At the rev-vdW-DF2 level, the reaction Ni(cyclo[C(CHCH3)CHCHCHCH])* → Ni* + cyclo[C(CHCH3)CHCHCHCH]* on Al-terminated NiAl(100) (remark: this method missed its lab check; the saddle is mainly another motion than the bond's breaking) shows an activation energy from the adsorbed reactant of 0.61 eV. At the r²SCAN level, one fluorine atom captured by a single vacancy in hafnium metal (Hf) [P63/mmc, hexagonal] (vacancies in thermal equilibrium, F2 partial pressure of 1 bar, neglecting compound formation) (remark: not checked against measurements; beyond the dilute limit, so only a formal value) shows a base-10 logarithm of the solid solubility of fluorine at 100 °C in atoms per matrix atom of 24.9, a base-10 logarithm of the solid solubility of fluorine at 400 °C in atoms per matrix atom of 12.4 and a base-10 logarithm of the solid solubility of fluorine at 800 °C in atoms per matrix atom of 6.6. At the r2SCAN+rVV10 level, tetragonal (P4mm) PbTiO3(001) sandwiched between short-circuited Al(001) electrodes (16 cation layers, TiO2 below, PbO above, fcc Al lattice-matched to the film, abrupt interfaces, monodomain, polarization oriented toward the top interface) (remark: not checked against measurements; carriers spilled into the film in r2SCAN+rVV10, so barriers and fields reflect a pinned band edge, not the interface) shows a polarization perpendicular to the film for the geometry of its central layers, taken at zero electric field of 98.4 μC/cm2 and a displacement field D in the middle of the film of 99.4 μC/cm2. At the r2SCAN+rVV10 level, a parallel bilayer of WSi2N4 in AbBcBbA BcCaCcB stacking (under a vertical pressure of 2 GPa, sites lettered from the bottom, anions in capitals) (remark: not checked against measurements) shows an interlayer gap Δz between the interfacial atomic planes of 2.841 Å, an electrostatic potential step Δφ across the slab (vacuum above minus below) of 192.4 mV, a rigid-layer shear mode frequency of 19.3 cm⁻¹, a rigid-layer LBM frequency of 37.0 cm⁻¹, a ⟨φ⟩_top − ⟨φ⟩_bottom (layer averages of the electrostatic potential at the atoms) of 187.4 mV and an electron transfer from the bottom layer to the top layer of -4.15 ×10¹² cm⁻². According to r²SCAN, a Zn atom (bonded to 4 O; 3.61 Å from the defect) (the higher in shift of 2 such) at an O vacancy holding two H (charge +2; as one H on metal and a hydroxyl; the missing O was bonded to 3 In and 1 Zn; nearest metals In at 2.1 Å, In at 2.2 Å, Zn at 2.7 Å, In at 2.7 Å and Zn at 2.9 Å) in a-InGaZnO (In:Ga:Zn = 3:1:1) (remark: not checked against measurements; a learned potential made the glass; without the cell's charged background, about 0.2 eV higher per unit of positive charge; with the core hole its sign may differ) has a Zn 1s binding energy shift in the initial-state approximation, relative to the Zn mean in the pristine film of 0.12 eV and a defect-induced initial-state shift in the Zn 1s binding energy of the same atom of 0.14 eV. At the r2SCAN on HSE06 geometries level, the boron–beryllium complex (BN–BeB) in hexagonal boron nitride (at the measured lattice, charge 0, spin 1/2, about Cs symmetry, nucleus: N with 3 B at 1.45 Å, 3.3 Å from the atom with the most spin) (remark: in a test radical the isotropic part was over 25% off the all-electron value) shows a ¹⁴N Fermi contact hyperfine constant of 2.85 MHz and a nitrogen-14 anisotropic hyperfine parameter (A∥ − a)/2 of 0.78 MHz. According to PBEsol ΔSCF on r2SCAN+rVV10 geometries, a V atom (in Cl2OV; bonded to O and 2 Cl, and to 2 O of the surface) of the adsorbed product of the step O-H* + VOCl3 → O-VOCl2* + HCl on monoclinic HfO2(-111) hydroxylated to 2.3 bridged and 2.3 terminal OH groups/nm² (0.76 nm⁻² coverage) (remark: its lab check passed, but had no case like this; its calibration, in a metal, may not carry over; the product may have lower forms; less sure, as electrons probably drifted into a level that the hole pulls down; less sure for a transition metal in a compound) has a BE(V 2p3/2) relative to E_vac of the surface prior to adsorption (single-line experimental calibration) of 521.78 eV. At the rev-vdW-DF2 level, the transition state for diffusion of O into the Cu(100) surface (the most weakly bound atom of an adsorbed layer of 5.1 O atoms/nm² (3 per cell), with the others left on the surface, between its most stable site on the surface and that up to 2.15 Å deep) shows a maximum displacement d_max of any host atom in response to all O in the supercell of 1.24 Å and a total strain energy of the substrate in the simulation cell, arising from all its O atoms of 1.58 eV. According to PBEsol ΔSCF on r2SCAN+rVV10 geometries, a C atom (in CH2O; bonded to H and O, and to W of the surface) of reacted HCOOH (split into CH2O (on W) and O (on W)) on W(110), with half a layer of O in threefold hollows (2×1) (coverage 0.88 per nm²) (remark: its lab check passed, but had no case like this; other products may be lower) has an EB(C 1s) (EF = 0, calibrated to one experimental line) of 284.48 eV. At the r2SCAN molecular dynamics level, the recoil ejection of SiCl from the surface of Si0.5Ge0.5(100)-(2×1) fully H-terminated on the dimers, with 6.5 Cl per nm² on former H sites (7.543 eV of recoil energy imparted along the outward normal to the entire SiCl moiety, attached via 3 Si–Ge bonds with its Si lying 2.03 Å beneath the topmost atom, 1.22 nm² simulation cell, 0 K, single run) shows an Ek of SiCl normal to the surface (t = 12.48 fs) of 6.42 eV, an Ek of SiCl normal to the surface (t = 24.47 fs) of 4.48 eV, an Ek of SiCl normal to the surface (t = 38.27 fs) of 2.91 eV, an Ek of SiCl normal to the surface (t = 59.07 fs) of 2.02 eV, an Ek of SiCl normal to the surface (t = 79.01 fs) of 1.62 eV and an Ek of SiCl normal to the surface (t = 101.24 fs) of 1.29 eV. According to PBEsol ΔSCF on HSE06 geometries, a Ga atom (bonded to 1 O at 1.91 Å, 2 N at 1.92 to 1.93 Å and 1 F at 1.95 Å; bonded to the added F; 0.6 Å into the GaN from the interface at the Ga face (0001) of GaN) at an N vacancy with added F (charge 0; 0.4 Å into the GaN from the interface at the Ga face (0001) of GaN) in a stack of Al2O3 on GaN(0001) (remark: atoms' shifts narrowly missed their lab check; one small model of the interface; the glass has partly ordered) has a Ga 2p binding energy shift with respect to the same atom without the defect of 0.59 eV, a Ga 2p initial-state shift referenced to the same atom without the defect of 0.53 eV and a final-state (screening) contribution to the Ga 2p binding energy shift relative to the same atom in the defect-free structure of 0.06 eV. At the HSE06 level, lithium replacing gallium (LiGa) in monoclinic gallium sesquioxide (charge +1, spin 3/2, on the Ga site with 4 O at a mean 1.84 Å, about Cs symmetry, nucleus: Ga with 6 O at 1.93 to 2.06 Å, 4.39 Å from the atom with the most spin, mean of 2 alike) (remark: the ground state is unsure; the isotropic part lacks core polarization) shows a ⁶⁹Ga isotropic hyperfine coupling of -19.1 MHz and an axial hyperfine coupling constant b of ⁶⁹Ga (with A∥ = a + 2b) of -0.21 MHz. At the HSE06 on r2SCAN geometries level, an In atom (bonded to 6 O; to 5 O without the defect; 3.31 Å from the defect) at an O vacancy with one H 3.7 Å away (charge -1; as H on metal; the missing O was bonded to 4 Zn; the metals nearest to the vacant site are Zn at 1.3 Å, Zn at 1.7 Å, Zn at 1.7 Å, Zn at 2.8 Å and In at 3.3 Å) in amorphous In-Zn oxide (In:Zn = 1:3) (remark: such values missed their lab check, which had only other elements; a learned potential made the glass; it may ionize in a larger cell; metals trap two of the electrons, and in HSE06 such forms are almost never as stable as charge +1; includes a lasting rearrangement of the glass) shows a QCC C_Q for In-115 of 146 MHz. At the r²SCAN level, a regular Hf-O bond near the interface of HfO2 on Ge(001) (1.8 Å into the amorphous HfO2 from interface 1, the upper (001) face of Ge against HfO2, total charge 0, reaction: among the atoms of Hf-O + HF, a step that breaks O-Hf, O-Hf, O-Hf, O-Hf, Hf-O and O-H and forms O-Hf and O-H) (remark: one path at one site in one model; a more direct path may be much lower; only H's modes are counted, with one too many at the saddle; not checked against measurements) shows a zero-point energy correction to the forward activation energy, with hydrogen of -0.051 eV, a zero-point energy contribution to the forward reaction barrier for deuterium of -0.036 eV, a ZPVE correction to the reverse reaction barrier with H of -0.022 eV, a zero-point vibrational energy correction to the reverse activation barrier, deuterium isotope of -0.015 eV, a zero-point energy contribution to ΔE of reaction, with hydrogen of -0.029 eV and a ΔZPE of reaction for D of -0.021 eV. According to r2SCAN+rVV10//rev-vdW-DF2, the reaction Ir(EtCp)(chd)* → Ir(EtCp)* + chd* on Ir(111) precovered with 5.6 CO per nm² (1.61 nm² cell, chd: 1,3-cyclohexadiene) (remark: the same calculation in rev-vdW-DF2 missed its lab check on clean surfaces' barriers; the barrier may be too high, as the path starts above the reactants' lowest state; any barrier to entering the layer is left out; DFT didn't follow the whole path) has an ETS relative to the gas-phase reactant of -0.15 eV. According to PBEsol on HSE06 geometries, a tantalum interstitial defect (Ta_i) in gallium monoarsenide (GaAs) (charge +1, spin 1, about C3v symmetry, nucleus: As with 4 Ga at 2.38 to 2.46 Å, 5.08 Å from the atom with the most spin, mean of 3 alike) (remark: the isotropic part lacks core polarization; in a test radical the isotropic part was over 25% off the all-electron value) has a Fermi contact hyperfine constant of ⁷⁵As of 24.0 MHz and a ⁷⁵As dipolar hyperfine coupling A_dip (A∥ = A_iso + 2A_dip) of 1.78 MHz. According to rev-vdW-DF2, an ordered monolayer of the sulfonic acid C6H6O3S (R-SO3H → RSO3* + H*, R = phenyl, H* on a surface anion) on pristine RuO2(110) (remark: not checked against measurements; r2SCAN+rVV10's magnetism here may be an artefact; a small difference, which magnifies errors; at one density or more, without spin, though the layer may be magnetic) has an energy change per molecule added on taking the packing density from 2.55 to 3.40 per nm² (negative if energy is released) of -1.3 eV. According to LDA + Landauer transport, substitutional Co on the Al site of the Σ9(221)[1-10] symmetric tilt grain boundary in CsCl-type RuAl (areal solute density 3.75 atoms/nm²) (remark: the same calculation in r2SCAN missed its lab check on pure metals' clean boundaries; what a magnetic solute adds depends strongly on the functional; may not be converged) has a spin-up specific resistance of 2.36 fΩ m² and a spin-resolved specific resistance (spin down) of 2.33 fΩ m². At the transition-state theory with Eckart tunneling on PW6B95-D3(BJ)//ωB97X-D3(BJ) level, the gas-phase protolysis TaCp(CO)4 + HCOOH → Ta(HCOO)(CO)4 + CpH (remark: the same calculation in ωB97M-V missed its lab check on rates) shows a base-10 logarithm of the limiting high-pressure rate constant k∞ in cm³ molecule⁻¹ s⁻¹ at 100 °C of -35.9, a base-10 logarithm of the limiting high-pressure rate constant k∞ in cm³ molecule⁻¹ s⁻¹ at 200 °C of -31.6, a base-10 logarithm of the limiting high-pressure rate constant k∞ in cm³ molecule⁻¹ s⁻¹ at 300 °C of -28.7 and a base-10 logarithm of the limiting high-pressure rate constant k∞ in cm³ molecule⁻¹ s⁻¹ at 400 °C of -26.7. At the HSE06 level, t-phase (P42/nmc) HfO2 with Y and Ce dopants on 6.25% and 3.12% of the cation sites and compensating vacancies on 1.56% of the O sublattice (no applied stress, one SQS realization with cell contents Hf29Y2CeO63) (remark: the same calculation in r2SCAN+rVV10 missed its lab check; the tetragonal cell is distorted, and is tetragonal only on average; linear only in small fields) shows an average clamped static dielectric constant of 27.0, a smallest principal component of the clamped static dielectric tensor of 20.7, an intermediate principal static κ at fixed strain of 28.0 and a largest eigenvalue of the static dielectric tensor at fixed strain of 32.4. At the HSE06 level, N on C's site with added H near the interface of nitrided SiO2 on the polar faces of 4H-SiC (Si-face 4H-SiC(0001)/nitrided SiO2 interface 1, 3.8 Å on the 4H-SiC side) (remark: one site in one model; not checked against measurements) shows a ΔEb (positive if bound) with respect to H_i 4.9 Å deep in the 4H-SiC, EF at midgap(4H-SiC) of 0.41 eV and an energy gained by moving H from an interstitial site 4.9 Å into 4H-SiC to the bound site, EF at the conduction-band edge of 4H-SiC of 0.84 eV. At the r2SCAN+rVV10 level, HBr/a-InGaZnO4 (coverage 12.0 nm⁻², clean starting surface) (1.16 nm² slab cell) (remark: a rebuilt layer, which a real surface needn't reach; one patch of a glass that a learned potential made) shows a mean QTAIM (Bader) atomic charge of added Br bonded to 1 Zn of -0.59 e and a mean Br-Zn bond length for added bromine bonded to 1 Zn of 2.350 Å. At the r2SCAN on HSE06 geometries level, the aluminum–boron complex (AlSi–BSi) in disilicon dinitride oxide (Si2N2O) [Cmc21, orthorhombic] (charge +1, spin 3/2, about C1 symmetry, nucleus: N with 1 B at 1.59 Å, 1 Si at 1.78 Å and 1 Al at 1.89 Å, with the most spin) (remark: in a test radical the isotropic part was over 25% off the all-electron value) shows a ¹⁴N Fermi contact hyperfine constant of 16.7 MHz and a nitrogen-14 anisotropic hyperfine parameter (A∥ − a)/2 of 12.5 MHz. At the PBE0-D3(BJ)/SMD//B3LYP-D4 level, the aqueous oxidation of the Ge-H bond in GeH3-H by H2O2 with HF (3 additional explicit water molecules, 1 M preassociated etchant, single-step oxidation) (remark: this method missed its lab check) shows a reactant-complex free energy at 25 °C, referenced to the free reactants of 21.4 kJ mol⁻¹, a transition-state free energy relative to infinitely separated reactants at 25 °C (Ge–O and H–O bonds form as Ge–H and O–O bonds break) of 122.3 kJ mol⁻¹ and a Gibbs energy ΔG of the post-reactive complex relative to the reactants at infinite separation (25 °C) of -346.7 kJ mol⁻¹. According to r2SCAN+rVV10, the etch step (*Si)(*SiH)SiH2 → the surface without it + SiH2(g) (SiH2 leaving; once the site has reacted with 1 H2) on Si(110) with a single hydrogen atom chemisorbed on each first-layer silicon atom (A_cell = 1.25 nm²) has a zero point correction to the reaction energy (separated products) of -0.19 eV. According to r²SCAN, copper replacing zinc (CuZn) in zinc monoxide (ZnO) (total magnetization (μB): 2 for q = +1, 1 for q = 0) has a configuration-coordinate difference ΔQ between the q = +1 and q = 0 equilibrium geometries of 1.36 amu^½ Å and a ΔR_max between charge states +1 and 0 of 0.11 Å. According to r2SCAN-D4/SMD//B3LYP-D4, the aqueous cleavage of the Si-H bond of Si-H on the dimer of a nine-atom cage cut from Si(100) and capped with H (a cluster model of silicon) by HF2⁻ with NH4⁺ (explicit solvation by 3 extra waters, 1 molar etchant in preassociated form, associative channel) (remark: this method missed its lab check; the change with temperature is unreliable) has a log10 of the reaction rate per bond in 1/s from the Eyring equation at 80 °C with the preassociated etchant complex at 1 M of -4.1. According to r2SCAN ΔSCF on r2SCAN+rVV10 geometries, a surface Al atom (bonded to 3 N, and to O of the adsorbate; level with the adsorbate-free surface's top heavy atom; Al-N 1.79 to 1.87 Å, Al-adsorbate O 2.02 Å; one of 2 alike) beside reacted dicobalt hexacarbonyl tert-butylacetylene (rearranged) on clean AlN(10-10) surface (0.59 nm⁻² coverage) (remark: its lab check passed, but had no case like this; its calibration, in a metal, may not carry over; other products may be lower) has a BE(Al 2p3/2) relative to E_vac of the surface prior to adsorption (single-line experimental calibration) of 78.27 eV. According to r2SCAN+rVV10//rev-vdW-DF2, adsorbed CH3NC(CH3)NCH on Co/Si-terminated CoSi2(110) (remark: the same calculation in rev-vdW-DF2 missed its lab check) has a formation energy taking CH4(g), NH3(g) and H2(g) as reference states of 4.05 eV. At the HSE06 on r2SCAN geometries level, an O atom (bonded to 2 In, 1 Ga and 1 Zn; to 1 In, 1 Ga and 1 Zn without the defect; 3.78 Å from the defect) at an O vacancy holding one H (charge -1; as H on metal; the missing O was bonded to 1 In and 2 Ga; nearest metals In at 1.7 Å, Ga at 1.9 Å, Ga at 1.9 Å, Ga at 3.2 Å and Ga at 3.6 Å) in amorphous In-Ga-Zn oxide (In:Ga:Zn = 1:4:1) (remark: such values missed their lab check; a learned potential made the glass; metals trap two of the electrons, and in HSE06 such forms are almost never as stable as charge +1) shows a ¹⁷O QCC (C_Q) of -3.15 MHz. According to HSE06-D3(BJ)//r2SCAN+rVV10, the reaction AlCl3(g) + H* → AlCl2* + HCl(g) (exchange with a surface group; the molecule's Cl atom bonds to the surface group's H atom, and the rest of the molecule stays on the surface) at a surface N atom on H-covered GaN(000-1) (H on three top atoms in four, 1.05 nm² cell) (remark: not checked against measurements) has an adsorption energy of the reactant before it reacts (negative values mean binding) of -3.85 eV and an E_rxn (separated products vs. separated reactants) of -0.76 eV. According to r2SCAN on r2SCAN+rVV10 geometries, a C atom (in a molecule with no bond to the surface; bonded to 3 H and C; C-C 1.54 Å; one of 5 alike) of intact adsorbed 2,2,6,6-tetramethyl-3,5-heptanedione (enol) on α-cristobalite SiO2(101) with 2.4 OSiMe3 and 2.4 OH per nm² (coverage 0.61 per nm²) (remark: one of several forms of this termination) has a Bader charge on C in the ground state of 0.03 e, a Bader atomic charge q(C) in the core-hole final state, hole charge counted of -1.08 e, a Bader electron gain ΔN of the adsorbate in response to core ionization (overestimates the transferred charge) of 0.05 and a full span of initial-state C 1s XPS shifts within the set of like atoms (highest − lowest) of 0.23 eV.